First-principles data

DFT-r2SCAN run on MoN in P63/mmc finished: density of states N(E) averaged over approximately EF ± 0.2 eV = 0.355 states/eV per atom, energy per atom referenced to the WC-type structure = -93.36 meV/atom
DFT-PBEsol run on Al3GaP2As2 in Pm, uniaxial strain ε = +2.4% along [001] finished: min. optical phonon freq. at Γ (imag. as negative) = 71.02 cm-1